r²SCAN+U gives the radium strontium cobalt oxide RaSrCo$_{2}$O$_{6}$ [Amm2, #38] (remark: One compound that might be among its lowest competing phases, Ra8Co7O21 (structure by analogy, space group Fdd2, with 72 atoms in its primitive cell), went uncalculated, so the energy above the hull may be too low) an energy above hull (E$_{hull}$) of 38 meV/atom.
r²SCAN with spin–orbit coupling gives SrCaCdBiAs [Cmc2$_{1}$, #36] a spin-splitting energy ΔE (VB) of 95 meV, a linear spin-splitting coefficient for holes of 2.6 eV Å, a spin-orbit-induced spin splitting in the conduction band of 62 meV and a conduction-band spin-splitting coefficient α of 1.8 eV Å.
r2SCAN gives intermetallic Ti$_{6}$MoRu [I4/mmm, #139] a λ at the reflectance dip of 420 nm and a R$_{min}$ at the reflectivity dip of 51 %.
r²SCAN+rVV10 shifted to the HSE06 gap predicts that Sr$_{2}$Sb$_{2}$Se$_{5}$ [Ima2, #46] has a computed absorption onset energy minus bandgap of 0.20 eV, a direct absorption onset at α = 10 μm⁻¹ of 1.65 eV, a direct-transition absorption coefficient α(589 nm) of 25 per μm and a η$_{max}$ of an ideal 0.5 μm thick solar cell (direct transitions only) of 19.6 %.
r²SCAN+rVV10 predicts that C$_{5}$H$_{5}$N$_{9}$O$_{6}$ [P$\bar{1}$, #2] has a nearest-neighbour bond length d(H–N) of 1.02 angstrom, a nearest-neighbour bond length d(C–H) of 1.08 angstrom, a nearest-neighbour bond length d(O–N) of 1.22 angstrom, a nearest-neighbour bond length d(C–N) of 1.32 angstrom, a closest N–N contact distance of 1.32 angstrom and a closest C–C contact distance of 1.39 angstrom.
r2SCAN gives intermetallic Sr$_{3}$Ag$_{2}$Ga$_{7}$ [R$\bar{3}$m, #166] an EFG V$_{zz}$ (Ag) of -4.20 ×10²¹ V/m² and an asymmetry parameter of the electric field gradient at Ag of 0.00.
r²SCAN+U+rVV10 predicts that the thallium cobalt bromide TlCoBr$_{4}$ [P$\bar{1}$, #2] has an EFG V$_{zz}$ (Tl) of -16.2 ×10²¹ V/m², an asymmetry parameter of the electric field gradient at Tl of 0.37, an EFG V$_{zz}$ (Co) of -3.06 ×10²¹ V/m², an asymmetry parameter of the electric field gradient at Co of 0.35, an unsigned quadrupole coupling constant (QCC) of Co of 31.1 MHz and a highest ν$_{NQR}$(Co) of 6.58 MHz.
r²SCAN+rVV10 shifted to the HSE06 gap gives the strontium indium phosphide Sr$_{5}$In$_{2}$P$_{6}$ [Pbam, #55] a computed absorption onset energy minus bandgap of 0.69 eV, a direct absorption onset at α = 10 μm⁻¹ of 2.30 eV, a direct-transition absorption coefficient α(589 nm) of 8.4 per μm and a η$_{max}$ of an ideal 0.5 μm thick solar cell (direct transitions only) of 17.3 %.
r2SCAN predicts that intermetallic Mn$_{2}$Co$_{4}$GaSn [R$\bar{3}$m, #166] has a manganese site moment of 3.17 μB, a gallium site moment of -0.08 μB and a tin site moment of -0.06 μB.
r²SCAN+rVV10 gives SnH$_{3}$F$_{9}$ [Cc, #9] a computed energy gap of 4.55 eV.
r2SCAN gives ZrTi3Co2 [Cmcm] (remark: metallic, and in good metals electrons carry most of the heat) a bulk/shear modulus ratio of 4.09, a longitudinal speed of sound of 5.47 km s⁻¹, a shear wave velocity of 2.35 km s⁻¹, a mean acoustic wave velocity of 2.66 km s⁻¹, a θ$_{Debye}$ of 316 K and a lower limit of lattice thermal conductivity of 0.91 W m-1 K-1.
r2SCAN predicts that the 155Gd Mössbauer parameters of gadolinium cobalt silicide GdCoSi$_{3}$ [I4mm, #107] has a Gd isomer shift relative to the SmPd$_{3}$ source of 0.60 mm/s, a nuclear quadrupole coupling constant of gadolinium of 1.80 mm/s, an EFG V$_{zz}$ (Gd) of 4.09 ×10²¹ V/m² and an asymmetry parameter of the electric field gradient at Gd of 0.00.
r2SCAN predicts that the palladium platinum antimonide Pd$_{2}$PtSb [P4/mmm, #123] has an EFG V$_{zz}$ (Pd) of -10.3 ×10²¹ V/m², an asymmetry parameter of the electric field gradient at Pd of 0.07, an unsigned quadrupole coupling constant (QCC) of Pd of 164 MHz, a highest ν$_{NQR}$(Pd) of 49.1 MHz, an EFG V$_{zz}$ (Sb) of 1.84 ×10²¹ V/m² and an asymmetry parameter of the electric field gradient at Sb of 0.00.
r²SCAN+U predicts that CrMoO$_{4}$Cl [C2/m, #12] has an atomic volume of 16.4 Å^3/atom.
r2SCAN predicts that intermetallic LaNiPdGa [P$\bar{3}$m1, #164] has a Re(ε) at 633 nm of -0.22 and an Im(ε) at 633 nm of 13.
r2SCAN predicts that the vanadium manganese arsenide VMnAs$_{2}$ [P$\bar{3}$m1, #164] has a μ_0M_s of 0.75 T and a spin polarisation at the Fermi level of 13 %.
r2SCAN predicts that V2RhIr3 [Cmmm] has a reflectance at a wavelength of 450 nm of 69 %, a reflectance at a wavelength of 550 nm of 67 %, a reflectance at a wavelength of 633 nm of 67 % and a reflectance at a wavelength of 650 nm of 66 %.
r²SCAN+U gives Bi2CuTiO6 [P21/c] a ΔE$_{f}$ of -1.79 eV per atom.
r2SCAN gives Sc3Hf2ZrN6 [C2/m] a Sc-3d N(E$_{F}$) per eV per Sc atom of 0.30, a Hf-5d N(E$_{F}$) per eV per Hf atom of 0.35, a Zr-4d N(E$_{F}$) per eV per Zr atom of 0.56 and a N-2p N(E$_{F}$) per eV per N atom of 0.079.
r2SCAN predicts that intermetallic ScNi$_{2}$Cu$_{4}$ [I4/mmm, #139] has an unscreened plasma frequency of 4.17 eV, a root-mean-square Fermi velocity of 4.20 ×10⁵ m/s, a resistivity–mean free path product (ρλ) of 12.5 ×10⁻¹⁶ Ω m², a lowest Drude plasma frequency of 3.22 eV, a largest principal plasma frequency of 4.57 eV and a best-axis ρλ of 10.5 ×10⁻¹⁶ Ω m².
r2SCAN gives Sr2Ag15Zn2 [R-3m] a worst-axis ρ$_{0λ}$ of 18.1 ×10⁻¹⁶ Ω m².
r2SCAN gives intermetallic Ba$_{6}$PtAgIn [P312, #149] an elastic shear modulus of 6.5 GPa, an elastic modulus (E) of 17.2 GPa, a lateral contraction ratio ν of 0.32, a mass per unit volume of 4.53 g/cm³, a bulk modulus of elasticity of 16.3 GPa and an A^U of 0.31.
r2SCAN predicts that MgPd9Bi2 [P4/mmm] has an unsigned quadrupole coupling constant (QCC) of Bi of 36.5 MHz and a highest ν$_{NQR}$(Bi) of 6.08 MHz.
r²SCAN shifted to the HSE06 gap predicts that the rubidium niobium fluoride Rb$_{2}$NbF$_{7}$ [C2/c, #15] has a RI (long-wavelength limit) of 1.50, a high-frequency dielectric constant of 2.26, a refractive index at 589 nm of 1.52, a long-wavelength refractive-index anisotropy of 0.028, a birefringence Δn at 589 nm of 0.029 and an Abbe number of 67.